Calculated properties

Within HSE06 ΔSCF, a Si atom (bonded to 1 N at 1.75 Å and 3 C at 1.85 to 1.96 Å; 3.0 Å from the defect's centre; 2.2 Å into the 4H-SiC from the interface) at interstitial H (charge +1; 4.8 Å into the 4H-SiC from the interface) in a stack of nitrided SiO2 film on a 4H-SiC(11-20) substrate (remark: atoms' shifts narrowly missed their lab check; one small model of the interface; the frozen core made Si's shifts 12% too large in test molecules) is found to have a ΔEB(Si 2p) relative to the mean EB inside the 4H-SiC without the defect of 1.55 eV.